Al₄PAs₃ (space group I4̄2m, no. 121), neutral point defect Al_As (site 2 of 2), 64 atoms/cell by r2SCAN+rVV10 → net spin moment of the cell 2 μB, largest spin moment on one atom 0.357 μB